First-principles data

We ran r²SCAN on YAlC [#63] and found that its phonon-limited resistivity at 300 K along the best direction in r2SCAN, with any correction for spin-orbit coupling is 14.18 μΩ cm.
When ilmenite ZnSnO3 is calculated with r2SCAN+rVV10, the bulk modulus is 176 GPa.
We ran r²SCAN on Mg2SbN [#194] and found that its bulk modulus is 80 GPa.
We ran r2SCAN+rVV10 on Pt3In2Sb [#19] and found that its volume is 19.1 Å³ per atom.